{"compound": "AgYS₂", "space_group": "P2₁2₁2₁", "system": "in the YAgSe₂ lattice", "method": "DFT-HSE06", "remark": "doubtful", "lowest zone-center optical phonon frequency (negative if imaginary) [cm^-1]": 20.66}
{"compound": "L12 MnPt3", "space_group": "Pm-3m", "system": "+0.8% biaxial strain in the (110) plane", "method": "PET-OMat-S (machine-learned potential)", "lowest zone-center optical phonon frequency (negative if imaginary) [cm^-1]": 108.7}
{"compound": "Cr₃Sr₂As₂O₂", "space_group": "I-4m2", "method": "MACE-MPA-0 (machine-learned potential)", "lowest zone-center optical phonon frequency (negative if imaginary) [cm^-1]": -80.99}
{"compound": "AlWO₄", "space_group": "C2/m", "system": "(010)-plane biaxial strain: +0.5%", "method": "DFT-PBEsol", "lowest zone-center optical phonon frequency (negative if imaginary) [cm^-1]": 155.2}
{"compound": "NbTi3Sb2P2", "space_group": "P3m1", "method": "PET-OMat-S (machine-learned potential)", "lowest zone-center optical phonon frequency (negative if imaginary) [cm^-1]": 92.70}
{"compound": "GaNb", "space_group": "Cmcm", "method": "DFT-HSE06", "lowest zone-center optical phonon frequency (negative if imaginary) [cm^-1]": 89.91}
{"compound": "In4PAsSb2", "space_group": "Pmm2", "system": "at 1.5 GPa", "method": "PET-OMat-S (machine-learned potential)", "lowest zone-center optical phonon frequency (negative if imaginary) [cm^-1]": 31.84}
{"compound": "SnAgAuPd₂", "space_group": "P3m1", "method": "MACE-MPA-0 (machine-learned potential)", "lowest zone-center optical phonon frequency (negative if imaginary) [cm^-1]": 58.04}